Calculated properties

crystal  symmetry  system  functional  remark  formation energy E_f [eV]
ordered W0.5Mo0.5  P4/nmm  neutral W vacancy (site 1 of 2), 32-atom cell, W-rich  PET-MAD-S 1.6 (machine-learned potential)  -  3.11
TaW3S7Se  Pm  neutral S vacancy (site 6 of 7), 24-atom cell, from the pure elements  HSE06+D3(BJ)  doubtful: it includes the strain energy of another functional's geometry  4.24
CoNi2AgAl4  P4/mmm  neutral Ni vacancy, 32-atom cell, from the pure elements  MACE-MPA-0 (machine-learned potential)  -  1.33
Sc8C5  C2/m  neutral C vacancy (site 1 of 3), 26-atom cell, Sc-rich  LDA  doubtful: it includes the strain energy of another functional's geometry  -0.58
Ti5MoCu2  I4/mmm  neutral Mo vacancy, 32-atom cell, from the pure elements  HSE06  doubtful: it includes the strain energy of another functional's geometry  2.80
BaAu2Ga2  P4/nmm  neutral Ba vacancy, 40-atom cell, from the pure elements  SevenNet-l3i5 (machine-learned potential)  -  2.70
SnGe8Si3  Pmm2  neutral Ge vacancy (site 6 of 8), 24-atom cell, from the pure elements  r2SCAN  -  1.93
Ni3C  P6322  neutral C interstitial, 24-atom cell, Ni-rich  LDA  doubtful: it includes the strain energy of another functional's geometry  0.49
Ni12P5  P-1  neutral P interstitial, 34-atom cell, P-rich  LDA  doubtful: it includes the strain energy of another functional's geometry  1.61
ordered Cd0.25Hg0.75Te  R3m  neutral H at an interstitial site, 32-atom cell, from the pure elements  r2SCAN  doubtful  1.26
ordered CdS0.5Se0.5  Cm  neutral Cd vacancy (site 3 of 4), 32-atom cell, from the pure elements  r2SCAN  -  4.18
LiYbW2O8  P2/c  neutral W vacancy, 48-atom cell, from the pure elements  rVV10  doubtful: it includes the strain energy of another functional's geometry  13.15
NbMo4Pt2Cu  P-4m2  neutral Nb vacancy, 32-atom cell, from the pure elements  r2SCAN+SOC  doubtful: it includes the strain energy of another functional's geometry  3.25
Ca2Pt3PdSi4  C222  neutral Pd antisite on the Ca site, 30-atom cell, from the pure elements  r2SCAN+SOC  doubtful: it includes the strain energy of another functional's geometry  2.82
ordered Sc0.625In0.375N  Fmm2  neutral Sc vacancy (site 4 of 4), 32-atom cell, from the pure elements  r2SCAN  -  9.78
ScHfGa6  P4/mmm  neutral Ga vacancy (next to 8 Ga and 4 Hf), 32-atom cell, from the pure elements  PBEsol  doubtful  0.68